| Compound | Space group | System | Functional | Remark | Substitutional energy [eV] |
|---|---|---|---|---|---|
| NaHgPO4 | Cmcm | F_O center (site 2 of 2), site fraction 1/16 | SevenNet-l3i5 (machine-learned potential) | - | -0.89 |
| HfNbTi2O8 | Pmm2 | P substituting for O (site 8 of 8), 1 in 16 | DFT-PBEsol | - | 5.58 |
| Zr2Pd4ZnAl | P-3m1 | Fe_Pd center (next to 4 Pd, 3 Zn and 4 Zr), site fraction 1/16 | r2SCAN+rVV10 | - | 2.08 |
| Mg3Rh3Bi | R-3m | Ge_Bi center, site fraction 1/4 | PET-MAD-S 1.6 (machine-learned potential) | - | -0.91 |
| Ga8Ge | C2/m | Li_Ga center (next to 8 Ga and 1 Ge), site fraction 1/24 | DFT-r2SCAN | doubtful | -0.75 |
| Hf3Te2 | I4/mmm | Zn substituting for Hf (10-fold site), 1 in 15 | rVV10 | - | 0.89 |
| Au7Cu2 | P-31m | Pd substituting for Au (next to 6 Au and 6 Cu), 1 in 21 | DFT-PBEsol | doubtful | -0.38 |
| Bi2STeCl2 | P3m1 | Br_Cl center (site 1 of 2), site fraction 1/8 | DFT (LDA) | doubtful: it includes the strain energy of another functional's geometry | 0.17 |
| orthorhombic CuGeO3 | - | Ni_Cu center, site fraction 1/6 | r2SCAN+rVV10 | not the ground state | -0.57 |
| 1T-SiTe2 | P-3m1 | Cl_Te center, site fraction 1/18 | r2SCAN+D3(BJ) | - | -1.32 |
| PdNi2Sn | P4/mmm | Ag_Pd center, site fraction 1/8 | DFT-r2SCAN | - | 0.98 |
| InGaO3 II | - | Cu_Ga center, site fraction 1/6 | optB88-vdW | doubtful: it includes the strain energy of another functional's geometry | 4.02 |
| stannite-type Cu2HgGeS4 | - | Co_Ge center, site fraction 1/5 | DFT-r2SCAN | - | 0.46 |
| MgHf2C | R3m | Si_C center, site fraction 1/7 | DFT-r2SCAN | - | 2.68 |
| Bi3Se4 | R-3m | Sn_Bi center (site 2 of 2), site fraction 1/12 | BEEF-vdW | doubtful: it includes the strain energy of another functional's geometry | -0.64 |
| Hf3Co3Ga | Cmcm | Si_Ga center, site fraction 1/6 | PET-MAD-S 1.6 (machine-learned potential) | - | -0.69 |
| W3Mo | C2/m | Pb_Mo center, site fraction 1/8 | PET-MAD-S 1.6 (machine-learned potential) | - | 3.02 |
| MgB4 | Pnma | Au_B center (6-fold site), site fraction 1/32 | TM | - | 4.06 |
| Ca3RhZn3 | P-1 | La substituting for Ca (8-fold site), 1 in 12 | DFT-HSE06 | - | -0.54 |
| L12 Pd3Sn | Pm-3m | Pb_Sn center, site fraction 1/8 | DFT-PBEsol | - | 0.98 |
| V6SnGe | Pm-3 | Zn_Ge center, site fraction 1/4 | PET-MAD-S 1.6 (machine-learned potential) | - | 1.55 |
| GaAl3P2Sb2 | Cm | Te_Sb center (site 2 of 2), site fraction 1/12 | r2SCAN+rVV10+SOC | doubtful | 0.21 |
| MgInAlTe4 | I-4 | Pb substituting for In, 1 in 5 | SevenNet-l3i5 (machine-learned potential) | - | 0.43 |
| TiVS3 | P2_1/m | Se_S center (4-fold site), site fraction 1/18 | DFT-HSE06 | doubtful: it includes the strain energy of another functional's geometry | 0.50 |